Simulation summary

Formula  Space group  Theory  Result
Al2GaP2As  P3m1, no. 156  PET-OMat-S (machine-learned potential)  average volume per atom 21.8 Å^3/atom
Rb4HCl3  Cmmm, no. 65  DFT (LDA)  lowest optical phonon frequency at Γ (imaginary shown as negative) 39.66 cm^-1